HSE06 hybrid DFT predicts that cubic TaCu3 (Pm-3m) has a formation energy per atom of 0.46 eV/atom.
r2SCAN meta-GGA gives monoclinic MoGaO3 (P2_1/m) (remark: not the ground state) a formation energy per atom of -1.76 eV/atom.
r²SCAN-L gives orthorhombic Ca3Fe2O5 (Immm) (remark: doubtful: it includes the strain energy of another functional's geometry) a formation energy per atom of -2.36 eV/atom.
DFT-LDA gives cubic Cs2KAlCl6 (Fm-3m) a formation energy per atom of -2.08 eV/atom.
GGA-PBEsol predicts that Co5Ni (P4/mmm) has a formation energy per atom of 0.01 eV/atom.
DFT-LDA predicts that tetragonal B2CSe (I-42d) has a formation energy per atom of 0.04 eV/atom.
SevenNet-l3i5+D3(BJ) (machine-learned potential) predicts that BaCa3Te4 (P4/mmm) has a formation energy per atom of -1.67 eV/atom.
OFR2 predicts that tetragonal TaIrRhZn (I-4m2) has a formation energy per atom of -0.60 eV/atom.
GGA-PBEsol gives tetragonal Ag2UO4 (I4/mmm) a formation energy per atom of -1.67 eV/atom.
HSE06 hybrid DFT predicts that Pd9Ag2Au (P-3m1) has a formation energy per atom of -0.08 eV/atom.
SevenNet-0 (machine-learned potential) predicts that cubic NaLiTe (F-43m) has a formation energy per atom of -0.96 eV/atom.
RPA@r²SCAN predicts that hexagonal Ti2RhPtAl2 (P-6m2) (remark: doubtful: it includes the strain energy of another functional's geometry) has a formation energy per atom of -0.84 eV/atom.
r²SCAN+D3(BJ) predicts that orthorhombic TaW5Li4 (Cmmm) has a formation energy per atom of 0.61 eV/atom.
GGA-PBEsol predicts that Ga2Al2AsSb3 (R3m) has a formation energy per atom of -0.15 eV/atom.
WC predicts that ZrPd2In (Fm-3m) (remark: doubtful: it includes the strain energy of another functional's geometry) has a formation energy per atom of -0.72 eV/atom.
SCAN gives Y6Pd2LiAg3 (I4mm) (remark: doubtful: it includes the strain energy of another functional's geometry) a formation energy per atom of -0.55 eV/atom.
MACE-MPA-0 (machine-learned potential) gives Li2TeO3 (P321) a formation energy per atom of -1.62 eV/atom.
vdW-DF3-opt1 predicts that AuCuGaAl (Cmme) (remark: doubtful: it includes the strain energy of another functional's geometry) has a formation energy per atom of -0.14 eV/atom.
r2SCAN meta-GGA gives trigonal MoZr3STe7 (P3m1) (remark: doubtful: it includes the strain energy of another functional's geometry) a formation energy per atom of -0.89 eV/atom.
HSE06 hybrid DFT predicts that cubic RhBiSe (P2_13) has a formation energy per atom of -0.60 eV/atom.
PET-OMat-S (machine-learned potential) gives monoclinic AuAs (P2_1/m) a formation energy per atom of 0.12 eV/atom.
MACE-MPA-0 (machine-learned potential) predicts that rhombohedral Ag2AuZn3 (R-3m) has a formation energy per atom of -0.10 eV/atom.
rev-vdW-DF2 gives hexagonal SrZnSi (P6_3/mmc) a formation energy per atom of -0.46 eV/atom.
r2SCAN meta-GGA gives Be3Cd2Zn2S7 (R3m) a formation energy per atom of -0.94 eV/atom.
optB86b-vdW predicts that monoclinic Sn3O4 (P2_1/c) (remark: doubtful: it includes the strain energy of another functional's geometry) has a formation energy per atom of -1.63 eV/atom.
revTPSS gives cubic MgScIrRh (F-43m) (remark: doubtful: it includes the strain energy of another functional's geometry) a formation energy per atom of -0.67 eV/atom.
rSCAN predicts that tetragonal AsVO4 (I4_1/amd) (remark: doubtful: it includes the strain energy of another functional's geometry) has a formation energy per atom of -1.76 eV/atom.
HSE06 hybrid DFT gives orthorhombic Y2Sc2GaN5 (Immm) a formation energy per atom of -1.50 eV/atom.
PBEsol+D3(BJ) predicts that tetragonal K2GaF5 (P4/mmm) has a formation energy per atom of -2.82 eV/atom.
PET-OMAD-S (machine-learned potential) predicts that orthorhombic RbNa2P (Pmmn) has a formation energy per atom of -0.27 eV/atom.
r²SCAN+D3(BJ) gives MgLa2TiO6 (R-3) a formation energy per atom of -3.61 eV/atom.
RPA@r²SCAN gives tetragonal VGeSb (I4mm) a formation energy per atom of -0.02 eV/atom.